According to one-shot HSE06 on r2SCAN+rVV10 orbitals and geometries, an isolated slab with 6 metal-atom layers built from bulk P21/c HfO2 in the (001) orientation (ε_∥ = -1.5% (biaxial), no surface passivation) (remark: this method missed its lab check; the k-mesh can miss a band edge) has a depth of the bulk valence band maximum below the average of the two surface vacuum levels of 8.65 eV.